{"compound": "bare InAs(110)", "system": "etch step (*As)2(*AsH)InBr → the surface without it + InBr(g) (InBr leaving; once the site has reacted with 1 HBr), 1.57 nm² cell", "method": "HSE06-D3(BJ)//r2SCAN+rVV10", "remark": "not checked against measurements", "reaction energy (to the separated products) [eV]": 2.98}
{"compound": "loss of one F atom from adsorbed SiF3CH3 to the Pt(111) surface, leaving SiF2CH3* and F*", "method": "RPBE//rev-vdW-DF2", "remark": "not checked against measurements", "reaction energy (each species adsorbed separately) [eV]": 1.42}
{"compound": "SiHCl3* → SiHCl2* + Cl* on Mo3Si(110), Si-terminated, 3.7 PF3 nm⁻² precoverage", "system": "slab area 1.35 × 10⁻¹⁴ cm² per cell", "method": "rev-vdW-DF2", "remark": "not checked against measurements", "reaction energy (each species adsorbed separately) [eV]": -0.44}
{"compound": "amorphous Si2N2O with 1.7 NH2, 3.4 OH and 3.4 NH per nm²", "system": "etch step (*N)(*O)2SiF + HF(g) + NH3(g) → (*N)(*O)SiF2 + *OH + NH3(g) (HF breaking the Si-O back bond, with NH3 as the proton's relay), at the Si that starts bonded to F at 1.59, O at 1.62, O at 1.62 and N at 1.70 Å, whose 1.62 Å bond breaks, 1.18 nm² cell", "method": "RPBE//r2SCAN+rVV10", "remark": "not checked against measurements; its edge-sharing tetrahedra may be unusually reactive; one patch of a glass that a learned potential made; one site of one small amorphous model; the surface is metastable, as it has a lower form", "reaction energy (from the separated reactants to the separated products) [eV]": 0.00, "reaction energy (from the separated reactants to the adsorbed products, before desorption) [eV]": -0.46, "desorption energy of the gaseous product [eV]": 0.46}
{"compound": "β-Ga2O3(010) fluorinated to 2.9 terminal F and 8.7 bridging F per nm²", "system": "etch step *GaF3 + HCl(g) → *GaF3-Cl + H (on 1 O), where Cl is shared with Ga (HCl splitting its H-Cl bond), simulation box with 1.37 nm² in-plane area", "method": "rev-vdW-DF2//r2SCAN+rVV10", "remark": "not checked against measurements; other bonds change too; the product isn't quite the equation's; the surface is metastable, as it has a lower form", "reaction energy (from the separated reactants to the product) [eV]": -0.81}
{"compound": "the reaction Si3H8* → SiH3SiHSiH3* + H* on Si-terminated NbSi2(10-12) precovered with 9.1 Cl per nm²", "system": "1.53 nm² cell", "method": "rev-vdW-DF2", "remark": "not checked against measurements; the surface itself rearranges; an adsorbed state may be short-lived; it may split as it lands; the layer rearranges into a lower form than its reference; the layer rearranges into a higher form than its reference, and a lower one may exist; the layer has a lower arrangement that the search missed; the search may have missed a lower arrangement of the layer; may include a further rebuilding of the surface", "reaction energy (each species adsorbed separately) [eV]": 0.16}
{"compound": "CH3N(CH3)CH2CH* dissociation to N(CH3)2* and CH2CH* on the mixed Ni/Si termination of NiSi(010) (b < a < c setting)", "method": "RPBE//rev-vdW-DF2", "remark": "not checked against measurements", "reaction energy (each species adsorbed separately) [eV]": -0.25}
{"compound": "O2* → 2 O* on the Si-terminated (112) surface of tetragonal WSi2 with 12.9 preadsorbed O atoms per nm²", "system": "slab area 1.24 × 10⁻¹⁴ cm² per cell", "method": "optB88-vdW//rev-vdW-DF2", "remark": "not checked against measurements; the surface itself rearranges; the layer rearranges into a higher form than its reference, and a lower one may exist; it may split as it lands; may include a further rebuilding of the surface", "reaction energy (each species adsorbed separately) [eV]": -4.37}
{"compound": "bare, siloxane-bridged (0001) surface of α-quartz SiO2", "system": "reaction ZrCp(NMe2)3 → Zr(C5H5)(NMe2)2* + NMe2* (dissociative adsorption), simulation box cross-sectional area: 1.44 nm2", "method": "HSE06-D3(BJ)//r2SCAN+rVV10 with a ωB97M-V cluster correction", "remark": "not checked against measurements; another bond may react more easily; may be largely strain", "reaction energy (from the separated reactants to the product) [eV]": 1.99}
{"compound": "Si0.5Ge0.5(100)-(2×1) with one F per dimer atom", "system": "etch step (*Si)SiF3 + F(g) → *Si• + SiF4(g) (F• breaking the last Si-Si back bond; once the site has reacted with 2 F2), starting site geometry: one Si bound to F (1.56 Å), F (1.58 Å), F (1.59 Å) and Si (2.34 Å), cell area: 1.22 nm²", "method": "rev-vdW-DF2//r2SCAN+rVV10", "remark": "not checked against measurements; its electronic state is in doubt; one random arrangement of the alloy", "reaction energy (from the separated reactants to the adsorbed products, before desorption) [eV]": -4.84, "desorption energy of the gaseous product [eV]": 0.38}
{"compound": "pristine W(110) surface", "system": "reaction F* + SiF3* → SiF4 (ligand's removal by a reducing agent's fragment; following SiF4 → SiF3* + F*; the grafted Si is bonded to three W of the surface), slab model with a 1.13 nm² lateral cell", "method": "rev-vdW-DF2//r2SCAN+rVV10", "remark": "not checked against measurements", "reaction energy (to the separated products) [eV]": 1.04, "reaction energy (to the adsorbed products, before desorption) [eV]": 0.35, "desorption energy of the gaseous product [eV]": 0.69}
{"compound": "CCH2CH2CCCHCHC* → CCH2CH2C* + CCHCHC* on Ir(111) precovered with 3.9 N atoms/nm²", "system": "slab area 1.03 × 10⁻¹⁴ cm² per cell", "method": "r2SCAN+rVV10//rev-vdW-DF2", "remark": "not checked against measurements", "reaction energy (each species adsorbed separately) [eV]": -0.03}
{"compound": "reaction Al(dmap)(CH3)* → Al(dmap)* + CH3* on Al-terminated Ni2Al3(10-11)", "system": "dmap: 1-dimethylamino-2-propoxide", "method": "RPBE//rev-vdW-DF2", "remark": "this method puts whole depositions too far uphill", "reaction energy (each species adsorbed separately) [eV]": -0.12}
{"compound": "loss of one H atom from adsorbed CHC(O)CHCO to the Rh(100) surface, leaving CC(O)CHCO* and H*", "method": "optB88-vdW//rev-vdW-DF2", "remark": "not checked against measurements", "reaction energy (each species adsorbed separately) [eV]": 0.10}
{"compound": "H-terminated Si(100)-(2×1) with one H per dimer atom", "system": "reaction Si-H* + SiH3Me → Si-SiH2Me* + H2 (ligand exchange on a hydrogen-ended surface), simulation box cross-sectional area: 1.18 nm2", "method": "RPBE//r2SCAN+rVV10", "remark": "not checked against measurements; a state may be no true minimum", "reaction energy (from the separated reactants to the adsorbed products, before desorption) [eV]": 0.24, "desorption energy of the gaseous product [eV]": -0.13}
{"compound": "Ge(111)-2×2 adatom surface, otherwise clean", "system": "reaction Br* + H* → HBr(g) (recombinative desorption) at an adatom and the nearest rest atom (Ge-Br and Sn-H), slab model with a 1.66 nm² lateral cell", "method": "rev-vdW-DF2//r2SCAN+rVV10", "remark": "not checked against measurements", "reaction energy (to the separated products) [eV]": 0.90, "reaction energy (to the adsorbed products, before desorption) [eV]": 0.66, "desorption energy of the gaseous product [eV]": 0.24}
{"compound": "GaP(110) at zero adsorbate coverage", "system": "etch step (*Br)(*P)GaBr2 → the surface without it + GaBr3(g) (GaBr3 leaving; once the site has reacted with 3 Br2), periodic surface cell, 1.25 nm² in area", "method": "RPBE//r2SCAN+rVV10", "remark": "not checked against measurements", "reaction energy (to the separated products) [eV]": -0.34}
{"compound": "GaF3(01-12) at its fivefold site", "system": "ligand transfer F* + SiCl3(CH3) → Cl* + SiFCl2(CH3), which hands Cl to a top Ga atom (originally bonded to 5 F), 2.01 nm² cell", "method": "rev-vdW-DF2//r2SCAN+rVV10", "remark": "not checked against measurements; the ligand ends on another atom", "reaction energy (from the separated reactants to the separated products) [eV]": -0.70, "desorption energy of the gaseous product [eV]": 0.41}
{"compound": "reaction cyclo[CHCHCHCHCHCHCHCH]* → cyclo[CCHCHCHCHCHCHCH]* + H* on Al/Cu-terminated η2-CuAl(001) (axes b < c < a)", "method": "rev-vdW-DF2", "remark": "not checked against measurements", "reaction energy (each species adsorbed separately) [eV]": 0.71}
{"compound": "Ge(100)-(2×1), with one H on each dimer atom", "system": "etch step (*Ge)Ge(OH)3 + H2O(g) + NH3(g) → *GeH + Ge(OH)4(g) + NH3(g) (H2O breaking the last Ge-Ge back bond, with NH3 as the proton's relay; once the site has reacted with 2 H2O), 1.28 nm² cell", "method": "r2SCAN+rVV10", "remark": "not checked against measurements; may include the relief of strain in an etched pit", "reaction energy (from the separated reactants to the separated products) [eV]": 0.28, "reaction energy (from the separated reactants to the adsorbed products, before desorption) [eV]": -0.37, "desorption energy of both gaseous products [eV]": 0.65}
{"compound": "reaction MoCp(CO)(NO)* → MoCp(NO)* + CO* on Mo(111)", "method": "r2SCAN+rVV10//rev-vdW-DF2", "remark": "this method puts whole depositions too far uphill", "reaction energy (each species adsorbed separately) [eV]": 0.11}
{"compound": "reaction Al(C2H5)(Cp)* → Al(Cp)* + C2H5* on Al-terminated NiAl(100)", "method": "optB88-vdW//rev-vdW-DF2", "remark": "this method puts whole depositions too far uphill; an adsorbate's ring lies on the surface, and has nearly left its metal", "reaction energy (each species adsorbed separately) [eV]": -0.38}
{"compound": "clean GaN(10-10) with one Si atom substituted at the nearest same-type surface site not bonded to the reaction site", "system": "reaction Ga(CH3)3(g) → Ga(CH3)2* + CH3* (dissociative adsorption; Ga(CH3)2 goes to the N atom and CH3 to the Ga atom) at two bonded surface atoms (bare Ga and bare N), slab model with a 1.32 nm² lateral cell", "method": "HSE06-D3(BJ)//r2SCAN+rVV10", "remark": "not checked against measurements", "reaction energy (from the separated reactants to the product) [eV]": -2.75}
{"compound": "(001) surface of monoclinic HfO2, hydroxylated with 7.6 bridging OH per nm²", "system": "reaction O-TaCl4* + H2O → O-TaCl3(OH)* + HCl (co-reactant's ligand exchange; following O-H* + TaCl5 → O-TaCl4* + HCl; the grafted Ta is bonded to two O of the surface), simulation box cross-sectional area: 1.06 nm2", "method": "rev-vdW-DF2//r2SCAN+rVV10", "remark": "not checked against measurements; other bonds change too", "reaction energy (from the separated reactants to the separated products) [eV]": 0.24}
{"compound": "clean AlSb (110)", "system": "reaction In(CH3)3(g) → In(CH3)2* + CH3* (dissociative adsorption; In(CH3)2 goes to the Sb atom and CH3 to the Al atom) at two bonded surface atoms (bare Al and bare Sb), slab model with a 1.61 nm² lateral cell", "method": "HSE06-D3(BJ)//r2SCAN+rVV10", "remark": "not checked against measurements", "reaction energy (from the separated reactants to the product) [eV]": -2.25}
{"compound": "bare Cu(111)", "system": "reaction WCl4* → WCl3* + Cl* (further dissociation; following WCl5 → WCl4* + Cl*; the grafted W is bonded to seven Cu of the surface), 0.88 nm² cell", "method": "RPBE//r2SCAN+rVV10", "remark": "not checked against measurements", "reaction energy [eV]": 0.00}
{"compound": "the reaction TaCp(CO)2* → Ta(CO)2* + (Cp)* on N-terminated ε-TaN(10-11)", "method": "optB88-vdW//rev-vdW-DF2", "remark": "this method puts whole depositions too far uphill; a pose with a barely broken bond is lower", "reaction energy (each species adsorbed separately) [eV]": 0.10}
{"compound": "LaAlO3 glass", "system": "reaction La-O + HCl → La-Cl + H-O of one molecule with one La-O bond, one typical site: 2.43 Å bond, attacked La with 8 O neighbors, leaving O with 4 La neighbors, angles to the bond 103°, 105° and 110°", "method": "r2SCAN on r2SCAN+rVV10 geometries", "remark": "the same calculation in r2SCAN+rVV10 missed its lab check on reaction energies; a learned potential made the glass; other bonds change too; the search is unsure in glasses with a metal; the molecule falls apart with no barrier; the attacked bond doesn't fully break; includes a lasting rearrangement of the glass", "reaction energy (from the free gas and the empty glass, negative if favourable) [eV]": 0.03}
{"compound": "amorphous HfAl2O5", "system": "reaction Hf-O + H2 → Hf-H + H-O of one molecule with one Hf-O bond, at one 2.07 Å bond picked for a low product, with the attacked Hf bonded to 7 O, and the leaving O to 2 Al and 1 Hf at angles of 103° and 104° to the bond", "method": "r2SCAN on r2SCAN+rVV10 geometries", "remark": "the same calculation in r2SCAN+rVV10 missed its lab check on reaction energies; a learned potential made the glass; other bonds change too; the search is unsure in glasses with a metal; the attacked bond doesn't fully break", "reaction energy (from the free gas and the empty glass, negative if favourable) [eV]": 0.64}
{"compound": "surface reaction NH3(ads) + Br(ads) → NH2(ads) + HBr(ads) on Si-terminated HfSi(210) (lattice parameters b < c < a)", "method": "rev-vdW-DF2", "remark": "not checked against measurements", "reaction energy (each species adsorbed separately) [eV]": 1.69}
{"compound": "SiClOCH3* → CH3O* + SiCl* step on the Si-terminated ZrSi2(021) slab (bulk axes ordered c < a < b)", "method": "RPBE//rev-vdW-DF2", "remark": "not checked against measurements", "reaction energy (each species adsorbed separately) [eV]": -0.63}
{"compound": "GeS2 glass", "system": "reaction S-S + H2O → S-OH + H-S of one molecule with one S-S bond, at one 2.05 Å bond picked for a low product, with the attacked S bonded to 2 S, and the leaving S to 1 S and 1 Ge at an angle of 98° to the bond", "method": "r2SCAN on r2SCAN+rVV10 geometries", "remark": "the same calculation in r2SCAN+rVV10 missed its lab check on reaction energies; a learned potential made the glass", "reaction energy (from the free gas and the empty glass, negative if favourable) [eV]": 0.74}